{"formula": "ZnWO4", "sg": "P2/c", "xc": "MPB, on r2SCAN+rVV10 with the gap of HSE06", "shortest wavelength with anomalous dispersion in a waveguide [nm]": 605}
{"formula": "ordered BaHf0.25Ti0.75O3", "sg": "I4mm", "xc": "MPB, on r2SCAN with the gap of HSE06", "shortest wavelength with anomalous dispersion in a waveguide [nm]": 660}
{"formula": "Bi3O7Sb", "sg": "P-1", "case": "gap: G0W0", "xc": "MPB, on r2SCAN with the gap of G0W0@r2SCAN", "shortest wavelength with anomalous dispersion in a waveguide [nm]": 625}
{"formula": "AgSbS2", "sg": "Pnma", "xc": "MPB, on r2SCAN with the gap of HSE06", "shortest wavelength with anomalous dispersion in a waveguide [nm]": 747}
{"formula": "BaCdGeTe4", "sg": "Ama2", "xc": "MPB, on r2SCAN+rVV10 with the gap of HSE06", "remark": "the shortest wavelength that was tried", "shortest wavelength with anomalous dispersion in a waveguide [nm]": 1128}
{"formula": "cadmium metagermanate ilmenite", "sg": "R-3", "xc": "MPB, on r2SCAN with the gap of HSE06", "shortest wavelength with anomalous dispersion in a waveguide [nm]": 652}
{"formula": "As2Ba2Zn", "sg": "Ibam", "xc": "MPB, on r2SCAN with the gap of HSE06", "shortest wavelength with anomalous dispersion in a waveguide [nm]": 1148}
{"formula": "Ca3O7Ti2", "sg": "Cmcm", "xc": "MPB, on r2SCAN with the gap of HSE06", "shortest wavelength with anomalous dispersion in a waveguide [nm]": 685}
{"formula": "Al4La4O15SrTi", "sg": "Pmma", "xc": "MPB, on r2SCAN with the gap of HSE06", "shortest wavelength with anomalous dispersion in a waveguide [nm]": 590}
{"formula": "O7PbTi3", "sg": "P21/m", "xc": "MPB, on r2SCAN with the gap of HSE06", "shortest wavelength with anomalous dispersion in a waveguide [nm]": 644}
{"formula": "O12WY6", "sg": "R-3", "xc": "MPB, on r2SCAN with the gap of HSE06", "shortest wavelength with anomalous dispersion in a waveguide [nm]": 619}
{"formula": "inverse spinel Zn2SnO4", "sg": "Imma", "xc": "MPB, on r2SCAN with the gap of HSE06", "shortest wavelength with anomalous dispersion in a waveguide [nm]": 671}
{"formula": "Ca3Ge2Li4N6", "sg": "C2/m", "xc": "MPB, on r2SCAN with the gap of HSE06", "shortest wavelength with anomalous dispersion in a waveguide [nm]": 666}
{"formula": "AgInTe4Zn2", "sg": "I-4", "xc": "MPB, on r2SCAN with the gap of HSE06", "shortest wavelength with anomalous dispersion in a waveguide [nm]": 1201}
{"formula": "orthorhombic scandium tungstate", "xc": "MPB, on r2SCAN with the gap of HSE06", "shortest wavelength with anomalous dispersion in a waveguide [nm]": 730}
{"formula": "AgInGeSe4", "sg": "I-4", "xc": "MPB, on r2SCAN with the gap of HSE06", "shortest wavelength with anomalous dispersion in a waveguide [nm]": 907}
{"formula": "Bi2MoO6", "sg": "Pca21", "xc": "MPB, on r2SCAN with the gap of HSE06", "shortest wavelength with anomalous dispersion in a waveguide [nm]": 659}
{"formula": "Mg2Mo3O8", "sg": "P63mc", "xc": "r2SCAN+U with the gap of HSE06", "shortest wavelength with anomalous dispersion in a waveguide [nm]": 729}
{"formula": "ordered Mg0.75Zn0.25Te", "sg": "I-42m", "xc": "MPB, on r2SCAN with the gap of HSE06", "shortest wavelength with anomalous dispersion in a waveguide [nm]": 799}
{"formula": "KLa2NbO6", "sg": "C2/m", "xc": "MPB, on r2SCAN with the gap of HSE06", "shortest wavelength with anomalous dispersion in a waveguide [nm]": 608}
{"formula": "O6PbSnTi2", "sg": "P4/mmm", "xc": "MPB, on r2SCAN with the gap of HSE06", "remark": "the shortest wavelength that was tried", "shortest wavelength with anomalous dispersion in a waveguide [nm]": 674}
{"formula": "BeTe4Zn3", "sg": "P-43m", "case": "gap: own", "xc": "MPB, on r2SCAN", "shortest wavelength with anomalous dispersion in a waveguide [nm]": 772}
{"formula": "O7SbY3", "sg": "Cmcm", "xc": "MPB, on r2SCAN with the gap of HSE06", "shortest wavelength with anomalous dispersion in a waveguide [nm]": 566}
{"formula": "ordered Ta0.5Nb0.5O2", "sg": "C2/m", "xc": "MPB, on r2SCAN with the gap of HSE06", "remark": "the shortest wavelength that was tried", "shortest wavelength with anomalous dispersion in a waveguide [nm]": 1643}
{"formula": "Nb2O13Te4", "sg": "P-1", "xc": "MPB, on r2SCAN with the gap of HSE06", "shortest wavelength with anomalous dispersion in a waveguide [nm]": 665}
{"formula": "ferroelectric LiTaO3", "sg": "R3c", "xc": "MPB, on r2SCAN with the gap of HSE06", "shortest wavelength with anomalous dispersion in a waveguide [nm]": 605}
{"formula": "double perovskite La2LiO6Ta", "xc": "MPB, on r2SCAN with the gap of HSE06", "shortest wavelength with anomalous dispersion in a waveguide [nm]": 564}
{"formula": "O22Sn5W8", "sg": "P63/m", "xc": "MPB, on r2SCAN with the gap of HSE06", "shortest wavelength with anomalous dispersion in a waveguide [nm]": 801}
{"formula": "Sr2ZnSi2O7", "sg": "P-421m", "xc": "MPB, on r2SCAN with the gap of HSE06", "shortest wavelength with anomalous dispersion in a waveguide [nm]": 610}
{"formula": "kesterite-type Cu2SiTe4Zn", "xc": "MPB, on r2SCAN with the gap of HSE06", "remark": "the shortest wavelength that was tried", "shortest wavelength with anomalous dispersion in a waveguide [nm]": 1085}
{"formula": "As2CaMg2", "sg": "P-3m1", "xc": "MPB, on r2SCAN with the gap of HSE06", "shortest wavelength with anomalous dispersion in a waveguide [nm]": 797}
{"formula": "aluminium molybdate", "sg": "R-3c", "xc": "MPB, on r2SCAN with the gap of HSE06", "shortest wavelength with anomalous dispersion in a waveguide [nm]": 748}